Simulation summary

DFT (r2SCAN) run on Sc2Co3Si [P63/mmc], (0001) surface finished: surface energy = 1.92 J/m2